Calculated properties

According to r2SCAN, GaMo3C2 [P6_3/mmc, No. 194] has a ρ_calc of 8.539 g/cm^3, a ⟨d_NN⟩ of 2.223 Å, a lattice parameter a of 3.068 Å, a lattice constant c of 18.20 Å and an average first-shell bond length around the Mo site of 2.142 Å.

According to HSE06, NiPt4CrP [P4/mmm, No. 123] has a theoretical electronic band gap of 0.0 eV.

According to PET-OMat-S (machine-learned potential), AlB2-type VB2 (-2.4% biaxial strain in the (0001) plane) has an elastic strain energy of 20.85 meV per atom and an average in-plane stress (σ_xx + σ_yy)/2 (tensile > 0) of -17.77 GPa.

At the r2SCAN level, Rb2MgMnF6 [P4/mmm] (+1.5% biaxial strain in the (001) plane) (remark: not the ground state) shows a total magnetic moment per atom of 0.5 μB per atom.